Formula & Symmetry & Case & measured & Theory & Remark & Result \\
\hline
PdMoNa₂As₂ & P4̄m2, #115 & - & - & DFT-r2SCAN & - & volume 20 Å³ per atom \\
angelellite (Fe4O3(AsO4)2) & P-1 & - & - & r²SCAN+U & - & magnetisation 0.00 T \\
ordered CuBr₁.₅Cl₀.₅ & P1, #1 & - & - & optB86b-vdW & - & net moment 0.0 μB per atom \\
MgAlVO4 & P41 & element: Li & - & r²SCAN+U & - & largest strain on filling it with Li 0.8 %; mean voltage of filling it with Li 1.21 V; capacity on filling it with Li 155 mAh/g \\
BiCa₂ & I4/mmm, #139 & - & - & r²SCAN+rVV10 & - & density 4.91 g/cm³; energy above competing phases -6 meV/atom; cohesive energy 3.26 eV/atom \\
Ac₃CeBaO₇ & R3m, #160 & - & - & DFT-HSE06 & - & theoretical band gap 2.6 eV \\
CrCuKSe₃ & Cmcm, #63 & - & - & DFT-PBE & - & largest atomic moment 2.69 μB; magnetisation 0.20 T; size of the spin polarisation at Fermi level 64 %; lead of parallel spins over the best other order 2 meV per magnetic atom \\
Mn5Br6Cl6 & P1 & - & - & r²SCAN+rVV10 & - & energy of formation -1.3 eV per atom \\
RuFeO₃ & Pc, #7 & - & - & r²SCAN+U & - & volume 10 Å³ per atom \\
MnAgCl₃ & P6₃22, #182 & - & - & DFT-HSE06 & - & theoretical least direct gap 4.17 eV \\
K2W4O13 & Fmm2 & - & - & r²SCAN+U & - & theoretical band gap 1.5 eV \\
Bi₂AgKO₄ & C2, #5 & - & - & DFT-r2SCAN & - & net moment 0.0 μB per atom \\
Li6Ca3Mg2O8 & R-3m & - & - & DFT-r2SCAN & - & density 2.94 g/cm³; energy above competing phases 51 meV/atom; cohesive energy 4.73 eV/atom \\
Cd₂CaGe₂ & I4/mmm, #139 & - & - & DFT-r2SCAN & - & volume 23 Å³ per atom \\
Ca2Pd3Ga & R-3m & - & - & DFT-r2SCAN & - & density 6.93 g/cm³; energy above competing phases -49 meV/atom; cohesive energy 4.03 eV/atom; states at Fermi level 0.41 per eV per atom \\
Bi₃LiO₄I₂ & Cmcm, #63 & - & - & r²SCAN+D4 & - & density 7.61 g/cm³ \\
CaN & R3̄m, #166 & - & - & DFT-r2SCAN & the magnetic order is undecided & net moment 0.0 μB per atom \\
CrBrF₂ & I4₁/amd, #141 & - & - & a study of an altermagnet's splitting in HSE06 (with r²SCAN+U's k-mesh correction) & from a coarse k-mesh & mean altermagnetic splitting in HSE06 0.046 eV \\
BiTl₂SrBa₄ & I4/mcm, #140 & - & - & r²SCAN+rVV10 & - & volume 42 Å³ per atom \\
MoVC₂ & R3̄m, #166 & - & - & DFT-r2SCAN & - & density 7.36 g/cm³; energy above competing phases 183 meV/atom; cohesive energy 6.58 eV/atom; states at Fermi level 0.55 per eV per atom \\
thallium iodate & R3m, #160 & - & - & r²SCAN+rVV10 & - & volume 18 Å³ per atom \\
KSc(SO4)2 & C2 & - & - & PBE0 & - & theoretical band gap 7.6 eV \\
silicon(IV) sulfide & I4₁22, #98 & - & SiS2 (Ibam): density 2 g/cm³ & HSE06+D3 & - & theoretical least direct gap 3.14 eV; density 2.44 g/cm³; energy above competing phases 29 meV/atom \\
BeNa₄N₂ & R3̄m, #166 & - & - & DFT-r2SCAN & - & net moment 0.0 μB per atom \\
VSn₃Sr₄O₁₂ & P2₁/m, #11 & - & - & r²SCAN+U & - & volume 13 Å³ per atom \\
SnGaPN₄ & I4̄, #82 & - & - & DFT-HSE06 & - & theoretical band gap 3.2 eV \\
Li2MoO4 & C2/c & - & Li2MoO4 (hexagonal, R-3): formation enthalpy -2.252 eV/atom & DFT-r2SCAN & - & energy of formation -2.3 eV per atom \\
rhombohedral zinc thioindate & - & - & density 4.42 g/cm³ ((III)a layered polytype) & DFT-PBE & - & density 4.16 g/cm³; energy above competing phases 63 meV/atom; cohesive energy 3.15 eV/atom \\
Ta3SeI7 & P3m1 & - & - & r²SCAN+D3 & - & volume 31 Å³ per atom \\
NbOI3 & C2 & - & - & DFT-HSE06 & - & theoretical band gap 1.6 eV \\
Mn₅LaLiGe₄ & Cmmm, #65 & - & - & DFT-r2SCAN & - & volume 18 Å³ per atom \\
TlBa2O3Br & P4/nmm & - & - & DFT-r2SCAN & - & volume 21 Å³ per atom \\